Computed values

Formula, Case, Theory, Remark, out-of-plane IR intensity per cell [km/mol]
low-cristobalite SiO2(101) (single-silanol coverage: 4.9 nm⁻²), "band of the O-C stretch of CH3 bonded to O (mixed with the Hf-O stretch of O bonded to C and Hf; the higher in wavenumber of 2 such; one mode per cell) at the reacting site after the step O-Hf(OMe)3* + H2O → O-Hf(OH)(OMe)2* + MeOH (earlier: Hf(OMe)4 monomer binds at O-H and loses OMe as MeOH), 1.6 nm² per periodic cell", rev-vdW-DF2, not checked against measurements; the product may have lower forms, 160